formula, system, method, remark, C_Q (e²qQ/h) of ¹⁷O [MHz]
InGaZnO4 in a low-density amorphous state at 5.24 g/cm³, "O atom (bonded to 3 In and 1 Zn; 2.78 Å from the defect) at an O vacancy holding one H (charge -1; as H on metal; the missing O was bonded to 2 In and 2 Zn; nearest metals Zn at 2.1 Å, In at 2.2 Å, In at 2.3 Å, Zn at 2.3 Å and Ga at 3.4 Å)", LAK on r2SCAN geometries, "such values missed their lab check; a learned potential made the glass; it may ionize in a larger cell; metals trap two of the electrons, and in HSE06 such forms are almost never as stable as charge +1", 2.26
amorphous In-Zn oxide (In:Zn = 1:1), "O atom (bonded to 2 In and 2 Zn; 3.93 Å from the defect) at interstitial H (charge -1; as H on metal; nearest metals In at 1.8 Å, Zn at 1.9 Å, In at 2.5 Å, In at 2.8 Å and Zn at 2.8 Å)", LAK on r2SCAN geometries, such values missed their lab check; a learned potential made the glass; usually not the lowest form at this charge, -1.46